NiLaB3O7 (space group Cmme), (001) facet, half a plane of B termination above 2 B and 5 O, from the bulk band edges by HSE06 hybrid DFT => electron affinity 2.9 eV
CuY3GeS7 (space group P6_3), Zr atom occupying an Y lattice site by r2SCAN with HSE06 band edges => zero phonon line (hole capture at charge 0) 2.07 eV, relaxation energy (hole capture at charge 0) 0.30 eV, mean phonon energy (hole capture at charge 0) 28 meV, lower bound on the Huang Rhys factor (hole capture at charge 0) 10.7, classical barrier to nonradiative capture (hole capture at charge 0) 2.60 eV, emission peak if radiative (hole capture at charge 0) 1.77 eV
AlGa3Sb4 (space group P-43m), Sb on the Ga site by r2SCAN+rVV10 with HSE06 band edges (remark: further charges may be stable) => unpaired electrons (charge +2) 0.00, unpaired electrons (charge +1) 1, unpaired electrons (charge 0) 0.00
zincblende SiGe, complex formed by a B atom occupying a Ge lattice site and the Si vacancy, ordered alloy phase by HSE06 hybrid DFT => binding energy (positive if they attract) (Fermi level at the valence band's top) 0.45 eV, binding energy (positive if they attract) (Fermi level at mid-gap) -0.16 eV, binding energy (positive if they attract) (Fermi level at the conduction band's bottom) -0.77 eV, binding energy (positive if they attract) (between neutral defects) 0.44 eV
PrMn4Al8 (space group I4/mmm), (101) surface, ending in PrMn2Al2 over Al and, on the other side, ending in Al over Al and Mn2Al2 by r2SCAN meta-GGA => mean surface energy 1.54 J/m², mean tensile surface stress averaged over directions 0.3 N/m
Co3B (space group Pnma), single iridium impurity atom by r2SCAN meta-GGA (remark: it replaces Co; with a chemical potential of 0.0 eV for the replaced atom) => heat of solution from its element 0.00 eV
β-Si3N4, Mn interstitial defect by r2SCAN with HSE06 band edges => transition level below conduction band (+2/+1) 2.99 eV, transition level above valence band (0/-3) 5.08 eV, transition level below conduction band (0/-3) 0.69 eV
CaCrP2O7 (space group P-1), (100) surface, ending in O over O, O and Ca, from the bulk band edges by r2SCAN+U => ionization energy 5.5 eV
Ni2Te3Se (space group C2/m) by r2SCAN+rVV10 => layer spacing in the crystal 5.23 Å, shortest contact between layers 3.37 Å
RbBiCr4O14 (space group P21/c), O vacancy, site 4e at 0.13 0.22 0.87 by r2SCAN with HSE06 band edges (remark: further charges may be stable) => unpaired electrons (charge +2) 0.00, unpaired electrons (charge +1) 1
Gd2Si2O7 (space group Pnma), (210) facet, O termination above O, from the bulk band edges by HSE06 hybrid DFT => ionization energy 8.7 eV
BaIn2Se4 (space group Fddd), (011) surface, ending in Se over 3 Se and, on the other side, ending in 4 Se over In by r2SCAN+rVV10 => mean surface energy 0.45 J/m², filled surface states above valence top 0.25 eV, mean tensile surface stress averaged over directions 0.4 N/m
Ta4ScB6 (space group Cmmm), (010) facet, B termination above Ta, Ta, B and B by r2SCAN meta-GGA => outer atoms move out from slab middle (B) -0.24 Å
MoAl6Cd4O16 (space group I-43m), Al on the Cd site by r2SCAN with HSE06 band edges => transition level above valence band (+1/0) 4.59 eV, transition level below conduction band (+1/0) 0.16 eV
α-quartz SiO2 (space group P3221), Ga on Si's site next to interstitial Li by HSE06 hybrid DFT (remark: Ga_Si–Li_i(-2) can rearrange into a lower defect; the host may rearrange around Ga_Si–Li_i(-2); some electrons of Ga_Si–Li_i(-2) may be the host's own; Ga_Si–Li_i can rearrange into a lower defect; the host may rearrange around Li_i(-1)) => binding energy (positive if they attract) (Fermi level at the conduction band's bottom) 0.07 eV
Bi4SiSe7 (space group P-3m1), Se vacancy, Wyckoff 2d, x = 1/3, y = 2/3, z = 0.66 by r2SCAN+rVV10 with HSE06 band edges (remark: By its imaginary polar vibration the perfect crystal would distort at 0 K, and these numbers are for the undistorted form) => unpaired electrons (charge +2) 0.00, unpaired electrons (charge +1) 1, unpaired electrons (charge 0) 0.00
LiSrBi (space group Pnma), (001) surface, ending in Li over Bi by r2SCAN+rVV10 => outer atoms move out from slab middle (Li) -0.05 Å
TlLuTe2 (space group R-3m), Te on Tl's site, in the growth that favours it most by r2SCAN+rVV10 with HSE06 band edges => formation energy with Fermi level in mid gap 0.30 eV
Sc5Si2Te (space group I4/mcm), (101) surface, ending in half a plane of Sc over Sc and Si by r2SCAN meta-GGA => outer atoms move out from slab middle (Sc) -0.11 Å
α-GeTe (space group R3m), Te on Ge's site by r2SCAN+rVV10 with HSE06 band edges (remark: further charges may be stable) => unpaired electrons (charge +2) 0.00, unpaired electrons (charge +1) 1, unpaired electrons (charge 0) 0.00
Mn5Ba6O16 (space group Cmce), (010) facet, BaO (out of BaMnO) termination above MnO, 2 O, BaO, Mn (out of BaMnO) and BaO by r2SCAN+U => outer atoms move out from slab middle (Ba) -0.11 Å, outer atoms move out from slab middle (O) -0.04 Å
m-HfO2, complex formed by a C atom occupying an O lattice site and a W atom occupying a Hf lattice site by HSE06 hybrid DFT (remark: C_O–W_Hf(+5) has rearranged away from the named sites; the host may rearrange around C_O–W_Hf(+4); C_O–W_Hf can rearrange into a lower defect) => transition level above valence band (+5/+4) 2.06 eV, transition level below conduction band (+5/+4) 3.63 eV
AlTi3C2 MAX phase, single silicon impurity atom by r2SCAN meta-GGA (remark: it replaces Al; with a chemical potential of -0.78 eV for the replaced atom) => heat of solution from its element -1.02 eV
spinel In5AgS8, Ag on the In site, 4c lattice site at (0.25, 0.25, 0.25) in reduced coordinates by r2SCAN with HSE06 band edges (remark: further charges may be stable) => transition level above valence band (0/-2) 0.38 eV, transition level below conduction band (0/-2) 0.57 eV